| Formula | Space group | Method | Electron effective mass [m₀] | experimental value |
|---|---|---|---|---|
| Na3Th2NpN6 | #12 | r2SCAN | 33.00 | - |
| CsAgSrBr4 | #11 | r²SCAN+rVV10 | 0.38 | - |
| Cs2TlNi2F7 | #139 | r²SCAN+U | 3.20 | - |
| AlAsS4 | #82 | r²SCAN+rVV10 | 0.70 | - |
| antimony oxysulfide | #36 | r²SCAN+rVV10 | 0.28 | - |
| CaLaPuN3 | #11 | r2SCAN | 1.10 | - |
| bismuth selenide | #12 | r²SCAN+rVV10 | 0.26 | Bi2Se3 (trigonal, R-3m): electron mass = 0.15 m_e (density-of-states) |
| K3Sm2TbTe6 | #12 | r²SCAN+rVV10 | 0.48 | - |
| CaCo(AsO4)F | #15 | r²SCAN+U | 0.49 | - |
| Fr4O5At | #79 | r²SCAN+rVV10 | 6.40 | - |
| Rb2PbCl2F4 | #139 | r²SCAN+rVV10 | 0.96 | - |
| C15H14FeO4 | #9 | r²SCAN+rVV10 | 4.10 | - |